First-principles data

compound, symmetry, case, theory, remark, result
C5 Ge1 Pb3 Si3, P3m1, "bismuth dopant on a lead site (site 1 of 3), 1 of 9 replaced", PBE, doubtful, net spin moment of the cell 0.123 μB; largest spin moment on one atom 0.016 μB
Ge1 N4 Si1 Sn1, Pm, -, SevenNet-l3i5+D3(BJ) (machine-learned potential), -, energy of formation -0.36 eV per atom